V14PdIr intermetallic (Pm-3m) by rSCAN (remark: doubtful: it includes the strain energy of another functional's geometry) → V7Ir–V7Pd mixing energy (Im-3m endmembers as reference) -3.131 meV per atom